Formula; Space group; Method; Result
Ba8Sb5S; I-4; r2SCAN+rVV10; "elastic stiffness constant C11 64.5 GPa; elastic stiffness constant C12 16.5 GPa; elastic stiffness constant C13 14.0 GPa; elastic stiffness constant C33 54.1 GPa; elastic stiffness constant C44 10.9 GPa; elastic stiffness constant C66 15.5 GPa"
Rh3Sc2Ca; P4/mmm; DFT-r2SCAN; "elastic stiffness constant C11 197 GPa; elastic stiffness constant C12 75.3 GPa; elastic stiffness constant C13 75.1 GPa; elastic stiffness constant C33 181 GPa; elastic stiffness constant C44 44.2 GPa; elastic stiffness constant C66 46.2 GPa"
ZnAuY2; P4/mmm; DFT-r2SCAN; "elastic stiffness constant C11 129 GPa; elastic stiffness constant C12 48.3 GPa; elastic stiffness constant C13 62.5 GPa; elastic stiffness constant C33 119 GPa; elastic stiffness constant C44 45.5 GPa; elastic stiffness constant C66 34.8 GPa"
BaNO3Cl; Pnma; DFT-r2SCAN; "elastic stiffness constant C11 43.1 GPa; elastic stiffness constant C12 28.8 GPa; elastic stiffness constant C13 26.4 GPa; elastic stiffness constant C22 71.2 GPa; elastic stiffness constant C23 30.6 GPa; elastic stiffness constant C33 50.2 GPa"
Y6Si2PSe3; C2/m; DFT-r2SCAN; "elastic stiffness constant C11 166 GPa; elastic stiffness constant C12 28.2 GPa; elastic stiffness constant C13 31.4 GPa; elastic stiffness constant C22 142 GPa; elastic stiffness constant C23 59.8 GPa; elastic stiffness constant C33 138 GPa"
Zn9Pd3Y; C2/m; DFT-r2SCAN; "elastic stiffness constant C11 184 GPa; elastic stiffness constant C12 77.3 GPa; elastic stiffness constant C13 75.9 GPa; elastic stiffness constant C22 157 GPa; elastic stiffness constant C23 106 GPa; elastic stiffness constant C33 152 GPa"
In3Ag8Ba3; C2/m; DFT-r2SCAN; elastic stiffness constant C46 4.7 GPa
GeAsTe; Pnna; r2SCAN+rVV10; "elastic stiffness constant C44 4.2 GPa; elastic stiffness constant C55 9.5 GPa; elastic stiffness constant C66 39.8 GPa"